DFT results

S randomly substituted for Al in Al (space group #225) (2.9 defects per 100 lattice sites) was studied in GGA-PBEsol (remark: many defects may have changed form on relaxing), where its typical distance from S to the nearest S equals 4.50 Å, its typical distance from S to the nearest Al equals 2.35 Å and its typical distance from Al to the nearest Al equals 2.81 Å.